Computed values

crystal & symmetry & system & expt. & functional & remark & result \\
\hline
ε-NTa & P$\bar{6}$2m, #189 & - & a = 5.191, c = 2.906 Å (ε, hexagonal), density = 14.36 g/cm³ (hexagonal, theoretical (X-ray) density) & r²SCAN & - & lattice constant a 5.210 Å; c-axis length 2.913 Å; crystal density 14.18 g/cm³; average nearest-neighbor distance ⟨d$_{NN}$⟩ 2.085 Å; minimum distance from Ta to its nearest neighbors 2.043 Å; d$_{max}$ from Ta to its first coordination shell 2.168 Å \\
hexagonal NiO$_{3}$Sr & P6$_{3}$/mmc, #194 & - & - & rev-vdW-DF2 & - & effective mass of electrons 1.26 m_0 \\
monoclinic CF$_{2}$OS & P2$_{1}$/c, #14 & -2.25% biaxial strain in the (010) plane & - & HSE06+D3 & - & calculated minimum direct band gap 4.965 eV \\
orthorhombic Cl$_{2}$Ti & Fmm2, #42 & -0.5% biaxial strain in the (010) plane & - & HSE06+D3 & - & calculated electronic band gap 1.29 eV \\
orthorhombic GePb$_{2}$SSn$_{2}$Te$_{4}$ & Imm2, #44 & +1% biaxial strain in the (001) plane, other dimensions held & - & SevenNet-l3i5 (machine-learned potential) & - & E$_{strained}$ − E$_{unstrained}$ 1.881 meV per atom; mean in-plane stress (negative in compression) 0.907 GPa \\
NpIr2Si2 & P4/nmm & - & - & HSE & not the ground state & net spin moment 0.79 μB per atom \\
L21 GaMnNi$_{2}$ & - & - & - & WC & - & volume 11.8 Å3/atom \\
cubic Cl$_{6}$TiZn & Fm$\bar{3}$m, #225 & - & - & GGA-PBEsol & - & Voigt–Reuss–Hill shear modulus 19.51 GPa; Hill-averaged Young's modulus 51.43 GPa; C$_{11}$ 84.45 GPa; C$_{12}$ 28.44 GPa; C$_{44}$ 15.27 GPa \\
Hf2Fe3Ni4 & C2/m & - & - & PET-OMat-S (machine-learned potential) & - & lowest ω$_{opt}$(Γ) (< 0 if imaginary) 88.47 1/cm \\
monoclinic AgCo$_{4}$Cu$_{3}$ & Cm, #8 & - & - & GGA-PBEsol & - & net spin moment 0.79 μB per atom \\
NbW2Co4 & I4mm & - & - & LDA+SOC & - & net spin moment 0.54 μB per atom \\
tetragonal Br$_{2}$I$_{2}$PbRb$_{2}$ & I4/mmm, #139 & - & - & GGA-PBEsol & - & effective mass of electrons 0.24 m_0 \\
monoclinic Al$_{4}$Se$_{5}$Te & C2, #5 & - & - & GGA-PBEsol & - & orientationally averaged effective hole mass (harmonic average) 0.844 m_0; Voigt–Reuss–Hill shear modulus 37.22 GPa; Hill-averaged Young's modulus 95.99 GPa; optical transition energy (median) 4.316 eV; ν$_{H}$ 0.289 \\
orthorhombic AlGaRe$_{2}$Si$_{2}$ & Pmma, #51 & - & - & HSEsol & - & calculated electronic band gap 0.97 eV \\
ScZrRuIn & P4mm & - & - & r²SCAN & - & volume 19.6 Å3/atom \\
orthorhombic Be$_{2}$Mg$_{3}$Se$_{2}$Te$_{3}$ & Imm2, #44 & - & - & GGA-PBEsol & - & Voigt–Reuss–Hill shear modulus 17.25 GPa; Hill-averaged Young's modulus 46.31 GPa; ν$_{H}$ 0.343; longitudinal sound speed in the polycrystalline material 4.213 km s⁻¹; aggregate shear-wave velocity V$_{S}$ 2.061 km s⁻¹ \\
Al2PSb & Ama2 & - & - & HSE & - & calculated electronic band gap 1.40 eV \\
orthorhombic BaO$_{12}$Sr$_{3}$Ti$_{4}$ & Amm2, #38 & - & - & rigid-ion Morse (force field) & - & volume 12.3 Å3/atom \\
orthorhombic Al$_{2}$Ca$_{4}$Cu$_{5}$Zn & Amm2, #38 & - & - & PET-OMAD-S (machine-learned potential) & - & volume 17.9 Å3/atom \\
trigonal Mg$_{6}$PtRh$_{2}$ & P$\bar{3}$m1, #164 & -2% biaxial strain in the (0001) plane & - & r²SCAN & - & lattice constant a 4.416 Å; c-axis length 8.605 Å; crystal density 6.247 g/cm³; average nearest-neighbor distance ⟨d$_{NN}$⟩ 2.648 Å; minimum distance from Pt to its nearest neighbors 2.573 Å; d$_{max}$ from Pt to its first coordination shell 2.676 Å \\
tetragonal Al$_{2}$Co$_{5}$Ni & I4/mmm, #139 & - & - & GGA-PBEsol & - & lowest ω$_{opt}$(Γ) (< 0 if imaginary) 65.58 1/cm \\
BaAg2 & Cmmm & - & - & HSE & - & bulk modulus K 31 GPa \\
rhombohedral BiLaLuSb & R3m, #160 & - & - & MACE-MPA-0 (machine-learned potential) & without LO-TO splitting & highest optical phonon frequency at Γ 131 1/cm \\
cubic AgCl$_{6}$Rb$_{2}$Rh & Fm$\bar{3}$m, #225 & - & - & r²SCAN & - & volume 25.3 Å3/atom \\
orthorhombic Hg$_{3}$S$_{4}$Zn & Amm2, #38 & - & - & r²SCAN & - & calculated minimum direct band gap 0.260 eV \\
BaAu3Cu2 & P6/mmm & on the lattice of BaPt3Cu2 & - & r²SCAN & - & C$_{33}$ 227.3 GPa; C$_{44}$ 44.52 GPa; ν$_{H}$ 0.372; longitudinal sound speed in the polycrystalline material 3.962 km s⁻¹; aggregate shear-wave velocity V$_{S}$ 1.791 km s⁻¹; elastic-constant Debye temperature T$_{D}$ 229.3 K \\
tetragonal ClHNa$_{2}$ & P4/mmm, #123 & - & - & PBEsol+D3 & - & ΔE$_{f}$ -1.03 eV/atom \\
orthorhombic GeIr$_{4}$Si & Pmn2$_{1}$, #31 & +5.4% shear strain between [100] and [001] & - & r2SCAN+SOC & - & density of states within about 0.4 eV of the Fermi energy 0.491 states/eV per atom \\
AlBSb2 & R3m & +0.75% biaxial strain in the (10-10) plane & - & r²SCAN & - & volume 24.0 Å3/atom \\
rhombohedral Br$_{6}$PtSr & R$\bar{3}$, #148 & on the lattice of SrNiBr6 & - & HSE & - & C$_{33}$ 48.24 GPa; C$_{44}$ 13.52 GPa; ν$_{H}$ 0.334; longitudinal sound speed in the polycrystalline material 2.852 km s⁻¹; aggregate shear-wave velocity V$_{S}$ 1.423 km s⁻¹; elastic-constant Debye temperature T$_{D}$ 153.2 K \\
triclinic C$_{7}$H$_{5}$Br$_{2}$NO$_{2}$ & P$\bar{1}$, #2 & - & - & r2SCAN+D3(BJ) & doubtful & effective mass of electrons 5.60 m_0 \\
tetragonal Al$_{5}$HfNi$_{2}$ & I4/mmm, #139 & - & - & HSE & - & density of states within about 0.2 eV of the Fermi energy 0.206 states/eV per atom \\